Simulation summary

Task: estimate the r²SCAN result for the (111) facet of orthorhombic Pd<sub>2</sub>Se in Pnma.
Answer: work function 5.13 eV

Task: estimate the r²SCAN result for the (11-24) facet of hexagonal ThAgZn in P6<sub>3</sub>/mmc.
Answer: work function 3.46 eV